DFT results

PBEsol on HSE06 bands+SOC gives electrons in wurtzite CdTe (P63mc) a drift mobility at 300 K (a) of 1500 cm²/(V s) and a drift mobility at 300 K (c) of 1500 cm²/(V s).
PBEsol on HSE06 bands+SOC gives p-type transport in ScRhF6 (R-3) (remark: At their thermal speed the carriers would travel less than 0.5 nm between collisions, so transport in bands, which the calculation assumes, doesn't hold) a drift mobility at 300 K of 0.22 cm²/(V s), a weighted mobility at 300 K of 14 cm²/(V s), a diffusion coefficient at 300 K of 0.0057 cm²/s, a momentum relaxation time at 300 K of 2.7 fs, an acoustic branches share of resistance to nearest 5 percent of 5 and a conductivity mass at 300 K of 21 m_e.
PBEsol on HSE06 bands predicts that electrons in chalcopyrite AgGaS2 (I-42d) has a drift mobility at 300 K (a) of 490 cm²/(V s) and a drift mobility at 300 K (c) of 510 cm²/(V s).
PBEsol on HSE06 bands predicts that electrons in the conduction band of delafossite LaCuO2 (R-3m) (remark: Along at least one direction, the mobility isn't converged; The power factor isn't converged with the carriers' mesh of wavevectors) has a drift mobility at 300 K of 33 cm²/(V s), a weighted mobility at 300 K of 73 cm²/(V s), a diffusion coefficient at 300 K of 0.85 cm²/s, a momentum relaxation time at 300 K of 13 fs, a conductivity mass at 300 K of 0.71 m_e and a density of states mass of all valleys at 300 K of 1.7 m_e.
PBEsol on HSE06 bands gives p-type transport in SO3 (P2_1/c) (remark: At their thermal speed the carriers would travel less than 0.5 nm between collisions, so transport in bands, which the calculation assumes, doesn't hold) a drift mobility at 300 K of 2.5 cm²/(V s), a weighted mobility at 300 K of 25 cm²/(V s), a diffusion coefficient at 300 K of 0.065 cm²/s, a momentum relaxation time at 300 K of 6.8 fs, an acoustic branches share of resistance to nearest 5 percent of 10 and a conductivity mass at 300 K of 4.7 m_e.
PBEsol on HSE06 bands predicts that electrons in the conduction band of orthorhombic BeSiN2 (Pna2_1) has a drift mobility at 300 K (a) of 580 cm²/(V s), a drift mobility at 300 K (b) of 570 cm²/(V s) and a drift mobility at 300 K (c) of 830 cm²/(V s).
PBEsol on HSE06 bands+SOC gives p-type transport in wurtzite GaP (P6_3mc) a drift mobility at 300 K of 260 cm²/(V s), a weighted mobility at 300 K of 110 cm²/(V s), a diffusion coefficient at 300 K of 6.7 cm²/s, a momentum relaxation time at 300 K of 98 fs, an acoustic branches share of resistance to nearest 5 percent of 15 and a conductivity mass at 300 K of 0.67 m_e.
PBEsol on HSE06 bands+SOC gives holes in wurtzite GaN (P63mc) a drift mobility at 300 K (a) of 67 cm²/(V s) and a drift mobility at 300 K (c) of 49 cm²/(V s).
PBEsol on HSE06 bands+SOC predicts that electrons in the conduction band of FeSi-type RuSi has a drift mobility at 300 K of 9.1 cm²/(V s), a weighted mobility at 300 K of 540 cm²/(V s), a diffusion coefficient at 300 K of 0.24 cm²/s, a momentum relaxation time at 300 K of 11 fs, an acoustic branches share of resistance to nearest 5 percent of 30 and a conductivity mass at 300 K of 2.1 m_e.
PBEsol on HSE06 bands+SOC predicts that electrons in the conduction band of AlSb (remark: The power factor isn't converged with the carriers' mesh of wavevectors) has a drift mobility at 300 K of 380 cm²/(V s), a weighted mobility at 300 K of 590 cm²/(V s), a diffusion coefficient at 300 K of 9.8 cm²/s, a momentum relaxation time at 300 K of 76 fs, an acoustic branches share of resistance to nearest 5 percent of 35 and a conductivity mass at 300 K of 0.35 m_e.
PBEsol on HSE06 bands predicts that p-type transport in A-type Y2O3 (P-3m1) has a drift mobility at 300 K (a) of 18 cm²/(V s) and a drift mobility at 300 K (c) of 35 cm²/(V s).
PBEsol on HSE06 bands+SOC gives p-type transport in ordered In0.875Ga0.125P (F-43m) a drift mobility at 300 K of 180 cm²/(V s), a weighted mobility at 300 K of 160 cm²/(V s), a diffusion coefficient at 300 K of 4.7 cm²/s, a momentum relaxation time at 300 K of 61 fs, an acoustic branches share of resistance to nearest 5 percent of 20 and a conductivity mass at 300 K of 0.59 m_e.
PBEsol on HSE06 bands+SOC predicts that p-type transport in wurtzite InP (P6_3mc) has a drift mobility at 300 K of 170 cm²/(V s), a weighted mobility at 300 K of 89 cm²/(V s), a diffusion coefficient at 300 K of 4.4 cm²/s, a momentum relaxation time at 300 K of 70 fs, an acoustic branches share of resistance to nearest 5 percent of 15 and a conductivity mass at 300 K of 0.74 m_e.
PBEsol on HSE06 bands+SOC predicts that p-type transport in stibnite Sb2S3 (Pnma) has a drift mobility at 300 K (a) of 26 cm²/(V s), a drift mobility at 300 K (b) of 58 cm²/(V s) and a drift mobility at 300 K (c) of 45 cm²/(V s).
PBEsol on HSE06 bands gives holes in monoclinic ZrO2 (P21/c) a drift mobility at 300 K of 5.9 cm²/(V s), a weighted mobility at 300 K of 40 cm²/(V s), a diffusion coefficient at 300 K of 0.15 cm²/s, a momentum relaxation time at 300 K of 8.3 fs, an acoustic branches share of resistance to nearest 5 percent of 10 and a conductivity mass at 300 K of 2.5 m_e.
PBEsol on HSE06 bands+SOC gives holes in α-Al2O3 (R-3c) a drift mobility at 300 K (a) of 8.0 cm²/(V s) and a drift mobility at 300 K (c) of 15 cm²/(V s).
PBEsol on HSE06 bands+SOC gives p-type transport in GeS2 (I-42d) (remark: The power factor isn't converged with the carriers' mesh of wavevectors) a drift mobility at 300 K of 31 cm²/(V s), a weighted mobility at 300 K of 29 cm²/(V s), a diffusion coefficient at 300 K of 0.80 cm²/s, a momentum relaxation time at 300 K of 18 fs, an acoustic branches share of resistance to nearest 5 percent of 5 and a conductivity mass at 300 K of 1.0 m_e.
PBEsol on HSE06 bands predicts that electrons in 2H-CuAlO2 (P63/mmc) has a drift mobility at 300 K (a) of 84 cm²/(V s) and a drift mobility at 300 K (c) of 210 cm²/(V s).
PBEsol on HSE06 bands+SOC predicts that p-type transport in CuAu-ordered In0.5Ga0.5P has a drift mobility at 300 K of 290 cm²/(V s), a weighted mobility at 300 K of 100 cm²/(V s), a diffusion coefficient at 300 K of 7.5 cm²/s, a momentum relaxation time at 300 K of 77 fs, an acoustic branches share of resistance to nearest 5 percent of 15 and a conductivity mass at 300 K of 0.46 m_e.
PBEsol on HSE06 bands predicts that electrons in the conduction band of hexagonal ZnS has a drift mobility at 300 K of 460 cm²/(V s), a weighted mobility at 300 K of 42 cm²/(V s), a diffusion coefficient at 300 K of 12 cm²/s, a momentum relaxation time at 300 K of 56 fs, an acoustic branches share of resistance to nearest 5 percent of 0.00 and a conductivity mass at 300 K of 0.21 m_e.
PBEsol on HSE06 bands gives electrons in the conduction band of wurtzite BP a drift mobility at 300 K of 3700 cm²/(V s), a weighted mobility at 300 K of 1500 cm²/(V s), a diffusion coefficient at 300 K of 96 cm²/s, a momentum relaxation time at 300 K of 690 fs, an acoustic branches share of resistance to nearest 5 percent of 60 and a conductivity mass at 300 K of 0.33 m_e.
PBEsol on HSE06 bands gives electrons in the conduction band of Al7BN8 (Cm) a drift mobility at 300 K of 280 cm²/(V s), a weighted mobility at 300 K of 95 cm²/(V s), a diffusion coefficient at 300 K of 7.2 cm²/s, a momentum relaxation time at 300 K of 76 fs, an acoustic branches share of resistance to nearest 5 percent of 25 and a conductivity mass at 300 K of 0.47 m_e.
PBEsol on HSE06 bands predicts that electrons in GaAl3N4 (Cm) has a drift mobility at 300 K of 910 cm²/(V s), a weighted mobility at 300 K of 140 cm²/(V s), a diffusion coefficient at 300 K of 24 cm²/s, a momentum relaxation time at 300 K of 150 fs, an acoustic branches share of resistance to nearest 5 percent of 35 and a conductivity mass at 300 K of 0.29 m_e.
PBEsol on HSE06 bands+SOC gives p-type transport in chalcopyrite CuBSe2 a drift mobility at 300 K of 790 cm²/(V s), a weighted mobility at 300 K of 340 cm²/(V s), a diffusion coefficient at 300 K of 20 cm²/s, a momentum relaxation time at 300 K of 220 fs, an acoustic branches share of resistance to nearest 5 percent of 10 and a conductivity mass at 300 K of 0.48 m_e.
PBEsol on HSE06 bands+SOC predicts that p-type transport in ordered Ga0.5Al0.5N (Pmc2_1) has a drift mobility at 300 K of 39 cm²/(V s), a weighted mobility at 300 K of 150 cm²/(V s), a diffusion coefficient at 300 K of 1.0 cm²/s, a momentum relaxation time at 300 K of 40 fs, an acoustic branches share of resistance to nearest 5 percent of 40 and a conductivity mass at 300 K of 1.8 m_e.
PBEsol on HSE06 bands+SOC predicts that p-type transport in TeSe5 (C2) (remark: The mobility isn't shown to be converged with the carriers' mesh of wavevectors; Its two meshes differ by a factor of 1.5 or more, so the mobility and what follows from it may be far off; The power factor isn't converged with the carriers' mesh of wavevectors) has a drift mobility at 300 K of 180 cm²/(V s), a weighted mobility at 300 K of 240 cm²/(V s), a diffusion coefficient at 300 K of 4.7 cm²/s, a momentum relaxation time at 300 K of 40 fs, a conductivity mass at 300 K of 0.40 m_e and a density of states mass of all valleys at 300 K of 1.2 m_e.
PBEsol on HSE06 bands+SOC gives electrons in the conduction band of 1T-PtS2 (remark: The power factor isn't converged with the carriers' mesh of wavevectors) a drift mobility at 300 K (a) of 520 cm²/(V s) and a drift mobility at 300 K (c) of 490 cm²/(V s).
PBEsol on HSE06 bands+SOC gives holes in chalcopyrite ZnSiP2 (I-42d) (remark: The power factor isn't converged with the carriers' mesh of wavevectors) a drift mobility at 300 K (a) of 360 cm²/(V s) and a drift mobility at 300 K (c) of 480 cm²/(V s).
PBEsol on HSE06 bands gives holes in MgMoN2 (P63/mmc) a drift mobility at 300 K (a) of 750 cm²/(V s) and a drift mobility at 300 K (c) of 290 cm²/(V s).
PBEsol on HSE06 bands predicts that p-type transport in trigonal YOF (remark: At their thermal speed the carriers would travel less than 0.5 nm between collisions, so transport in bands, which the calculation assumes, doesn't hold) has a drift mobility at 300 K (a) of 6.5 cm²/(V s) and a drift mobility at 300 K (c) of 0.04 cm²/(V s).
PBEsol on HSE06 bands predicts that electrons in the conduction band of ordered Mg0.5Zn0.5Se (P-4m2) has a drift mobility at 300 K (a) of 450 cm²/(V s) and a drift mobility at 300 K (c) of 440 cm²/(V s).
PBEsol on HSE06 bands predicts that p-type transport in 3R-MoSe2 (remark: The mobility isn't shown to be converged with the carriers' mesh of wavevectors) has a drift mobility at 300 K (a) of 220 cm²/(V s) and a drift mobility at 300 K (c) of 100 cm²/(V s).